First-principles data

Compound & Symmetry & Theory & Remark & Phonon-limited electrical resistivity along a at 295 K [micro-ohm cm] & Electrical resistivity due to phonon scattering at 295 K, current along b [micro-ohm cm] & Phonon-limited electrical resistivity along c at 295 K [micro-ohm cm] & ρ_ph,avg at 295 K (average over directions) [micro-ohm cm] \\
\hline
CaNiIn4 & Cmcm & r²SCAN with spin–orbit coupling + Boltzmann transport & the same calculation in r2SCAN missed its lab check & 9.85 & 21.8 & 16.0 & 14.3 \\